With HSE06 hybrid DFT, we obtain for N_As defect near the interface between Al₂O₃ and As-terminated In₀.₅Ga₀.₅As(001) (3.8 Å into the In0.5Ga0.5As from interface 1, the upper As-terminated (001) face of In0.5Ga0.5As against Al2O3) (remark: one site in one model; shallow levels aren't counted) a stable charge across the gap of In0.5Ga0.5As of 0.00 e. Calculations on Ga on As's site near the interface of pseudomorphic In0.5Ga0.5As on InP(001) (6.7 Å into the In0.5Ga0.5As from interface 1, at a site bonded to 2 Ga + 2 In) with r2SCAN meta-GGA (remark: one site in one model; shallow levels aren't counted) yield a stable charge across the gap of In0.5Ga0.5As of 0.00 e.